Computed values

Compound	Space group	System	Functional	Remark	Result
RhF3	Fd-3m	neutral F vacancy, 32-atom cell	PBEsol	-	net spin magnetic moment per cell 1 μB; max. atomic spin moment m_s 0.245 μB
orthorhombic perovskite KNbO3	-	Ge-on-Nb substitution, 1 in 8	PBEsol	doubtful: the moment doesn't fit the electron count, so bands are partly filled on this k-mesh	net spin magnetic moment per cell 0.525 μB; max. atomic spin moment m_s 0.049 μB
Ba4AsSe2Cl	P2/m	Si substituting for As, 1 in 4	r2SCAN	-	net spin magnetic moment per cell 1 μB; max. atomic spin moment m_s 0.549 μB
rock-salt SnTe	Fm-3m	Ir substituting for Sn, 1 in 16	PBEsol	doubtful	net spin magnetic moment per cell 0.996 μB; max. atomic spin moment m_s 0.249 μB
Rb2AgCoCl6	Fm-3m	O-on-Cl substitution, 1 in 24	MS1	doubtful: the run may have ended in a false, metastable or unconverged electronic or spin state	net spin magnetic moment per cell 9 μB; max. atomic spin moment m_s 2.300 μB
Cd2P2O7	P-1	neutral P vacancy (site 2 of 2), 44-atom cell	r2SCAN+D4	-	net spin magnetic moment per cell 3 μB; max. atomic spin moment m_s 0.881 μB
ordered Mg0.75Zn0.25O	C2/c	Cu-on-Zn substitution, 1 in 4	r2SCAN	-	net spin magnetic moment per cell 1 μB; max. atomic spin moment m_s 0.692 μB
CoPdNi2	P-6m2	Fe-on-Pd substitution, 1 in 9	r2SCAN	doubtful	net spin magnetic moment per cell 37.61 μB
Rb2N3I	P4/mbm	Te-on-I substitution, 1 in 8	LDA	-	net spin magnetic moment per cell 0.999 μB
V2CdBr6	-	Hf-on-vanadium substitution in a sheet, 1 in 10	r2SCAN	doubtful	net spin magnetic moment per cell 25 μB; max. atomic spin moment m_s 2.712 μB
Ba2SrB2O6	R-3m	Zn-on-B substitution, 1 in 8	r2SCAN+D3(BJ)	-	net spin magnetic moment per cell 1 μB; max. atomic spin moment m_s 0.196 μB
3C-SiC	F-43m	Cu substituting for Si, 1 in 27	PBEsol	doubtful	net spin magnetic moment per cell 0.182 μB; max. atomic spin moment m_s 0.034 μB
Ti2Fe3Sb2	R3m	neutral H interstitial, 28-atom cell	PBEsol	-	net spin magnetic moment per cell 1 μB; max. atomic spin moment m_s 0.822 μB
AgCu2Cl4	P-42m	Cd substituting for Cu, 1 in 8	HSE06	doubtful	net spin magnetic moment per cell 3 μB
BaCaAg2As2	P-3m1	Pb substituting for Ag, 1 in 8	r2SCAN+rVV10	doubtful: the moment doesn't fit the electron count, so bands are partly filled on this k-mesh	net spin magnetic moment per cell 0.750 μB; max. atomic spin moment m_s 0.122 μB
pyrochlore Ca2Nb2O7	-	Cu-on-Ca substitution, 1 in 8	PBEsol	-	net spin magnetic moment per cell 1 μB; max. atomic spin moment m_s 0.539 μB
chalcopyrite CuBSe2	-	Ru-on-Cu substitution, 1 in 8	PBEsol	doubtful	net spin magnetic moment per cell 0.007 μB; max. atomic spin moment m_s 0.003 μB
zinc blende AlP	F-43m	Te-on-Al substitution, 3.7% Te	SCAN	doubtful	net spin magnetic moment per cell 0.247 μB; max. atomic spin moment m_s 0.037 μB
chalcopyrite ZnGeP2	-	Ni-on-Zn substitution, 1 in 8	PBEsol	doubtful: the moment doesn't fit the electron count, so bands are partly filled on this k-mesh	net spin magnetic moment per cell 0.579 μB; max. atomic spin moment m_s 0.197 μB
SrBiAsO5	P-1	Cl-on-O substitution (site 5 of 5), 1 in 30	PBEsol	-	net spin magnetic moment per cell 1 μB; max. atomic spin moment m_s 0.157 μB
GaAl4B3P8	Cm	neutral Al vacancy (site 3 of 3), 32-atom cell	PBEsol	doubtful: the cell, or its vacuum, may be too small for this result	net spin magnetic moment per cell 0.413 μB; max. atomic spin moment m_s 0.086 μB
anorpiment (As2S3)	P-1	Br-on-S substitution (site 5 of 6), 1 in 24	v2-sregTM	-	net spin magnetic moment per cell 1.003 μB; max. atomic spin moment m_s 0.299 μB
Ba2BO3Br	P-3m1	Ge-on-B substitution, 1 in 6	MS2	-	net spin magnetic moment per cell 1 μB; max. atomic spin moment m_s 0.288 μB
Fe3PtAl4	P4/mmm	neutral Pt-on-Fe antisite (site 2 of 3), 32-atom cell	v2-sregTM	doubtful	net spin magnetic moment per cell 2.116 μB